Simulation summary

compound; case; method; remark; net areal density of Ru atoms added per cycle at 400 °C [atoms/nm²]
thermal ALD of Ru on Ru(0001) from Ru(dmpd)2, then O2, then H2; doses: 10 Pa for 2 s then 100 Pa for 10 s then 100 Pa for 10 s, with 5 s purges, dmpd: 2,4-dimethylpentadienyl; a mean-field microkinetic model on RPBE//rev-vdW-DF2 (worse than guessing on published processes); "this model missed its lab check; the model has no sink for the precursor's carbon, so any that stays limits growth; etching; that may be false, as this functional puts deposition too far uphill; etching may be this functional's error"; -1.1